{"formula": "Ba₂ScAuS₆", "sg": "Fm3̄m", "xc": "r²SCAN", "volume [Å³/atom]": 24}
{"formula": "CaIn2SnO6", "sg": "R-3", "xc": "GGA-PBEsol", "computed smallest direct gap [eV]": 2.327}